First-principles data

Within DFT-r2SCAN, Gd2ReB6 in #55 is found to have an EFG tensor eigenvalue V_zz for Re of 8.83 ×10²¹ V/m², a (V_xx − V_yy)/V_zz at the Re site of 0.32, a magnitude of the Re quadrupole coupling constant of 414 MHz and a highest Re NQR frequency of 122 MHz. Within DFT-r2SCAN, Na3Cd2SbS6 in #12 is found to have an EFG tensor eigenvalue V_zz for Cd of 1.71 ×10²¹ V/m², a (V_xx − V_yy)/V_zz at the Cd site of 0.39, an EFG tensor eigenvalue V_zz for Sb of -1.70 ×10²¹ V/m², a (V_xx − V_yy)/V_zz at the Sb site of 0.61, a magnitude of the Sb quadrupole coupling constant of 22.3 MHz and a highest Sb NQR frequency of 6.30 MHz.